Simulation summary

With HSE06 hybrid DFT, we obtain for Sr2Ir2InSi (space group P4mm) a density of states within about 0.4 eV of the Fermi level of 0.385 states/eV per atom.
Calculations on Bi substituting for Se (site 2 of 4) in TaMo4S6Se4 (space group Cm) (1 in 8) with rVV10 yield a density of states within about 0.4 eV of the Fermi level of 0.371 states/eV per atom.
Calculations on AuCuSi (space group F-43m) with HSE06 hybrid DFT (remark: doubtful) yield a density of states within about 0.4 eV of the Fermi level of 0.338 states/eV per atom.
With HISS, we obtain for the point defect Al_Zn (next to 12 Ni, 1 Zn and 3 Zr) in ZrNi8Zn3 (space group P3m1) (site fraction 1/9) a density of states within about 0.4 eV of the Fermi level of 0.482 states/eV per atom.